First-principles data

Q: What does rev-vdW-DF2//r2SCAN+rVV10 give for the reaction O-H* + MoO2Cl2 → O-MoOCl2(OH)* on amorphous Ta2O5 with 4.7 OH per nm² (1.27 nm² cell) (remark: not checked against measurements; one patch of a glass that a learned potential made; other bonds change too; the slab has a lower form)?
A: The reaction energy with the products still adsorbed and the surface annealed, referenced to the separated reactants is -1.61 eV.

Task: estimate the r2SCAN result for a free-standing 1.75 nm thick (0001) film of MoP in P-6m2 (11 atomic layers, both faces Mo-terminated, with 5.5 H atoms/nm² adsorbed in an ordered layer on the top face, 300 K, current along [11-20], by projection on atomic spheres).
Answer: relative contribution of atomic layer 6 from the top (phosphorus) to the ballistic conductance 1.0 %, relative contribution of atomic layer 7 from the top (molybdenum) to the ballistic conductance 12.6 %, relative contribution of atomic layer 8 from the top (phosphorus) to the ballistic conductance 0.9 %, relative contribution of atomic layer 9 from the top (molybdenum) to the ballistic conductance 17.4 %, relative contribution of atomic layer 10 from the top (phosphorus) to the ballistic conductance 0.6 % and relative contribution of atomic layer 11 from the top (molybdenum) to the ballistic conductance 17.3 %